Calculated properties

Compound, Symmetry, System, Method, Remark, Vacuum work function [eV]
WMoS3Se, -, "vanadium on the tungsten site in a sheet, site fraction 1/6", N12, doubtful, 5.75
Ru2Co2NiAl5, Amm2, "(010) face, 8.1 Å slab", r2SCAN meta-GGA, -, 4.85